DFT results

1. SrCaMgAl3Si3P (Pm): r²SCAN bulk modulus 63 GPa
2. GeLi3MgP3 (C222_1, no. 20), treated as non-magnetic: r²SCAN density 2.38 g/cm³, cohesive energy 3.17 eV/atom